DFT results

Task: estimate the LDA result for Ti-site Hf (HfTi) in TiReFeCo (P4mm) (25% Hf).
Answer: electronic DOS in a window of about ±0.4 eV centered on the Fermi energy 1.382 states/eV per atom, DOS spin polarization near E_F -3.83 % and highest spin moment of any atom 0.298 Bohr magnetons